{"compound": "Al2SiO5 on GaN(0001)", "system": "Ga atom (bonded to 4 N at 1.93 to 1.99 Å; 3.4 Å from the defect's centre; 4.2 Å into the GaN from the interface at the N face (000-1) of GaN) at interstitial H (charge +1; 5.4 Å into the GaN from the interface at the N face (000-1) of GaN) in a stack", "method": "HSE06", "remark": "one small model of the interface", "ground-state Ga partial charge from intrinsic atomic orbitals [e]": 0.86}
{"compound": "Al2O3/GaN(0001)", "system": "Ga atom (bonded to 1 O at 1.85 Å and 2 N at 1.90 to 1.91 Å; 2.3 Å from the defect's centre; 0.6 Å into the GaN from the interface at the Ga face (0001) of GaN) at an N vacancy with added F (charge +2; 1.3 Å into the GaN from the interface at the Ga face (0001) of GaN) in a stack", "method": "HSE06", "remark": "one small model of the interface; the glass has partly ordered", "ground-state Ga partial charge from intrinsic atomic orbitals [e]": 1.03}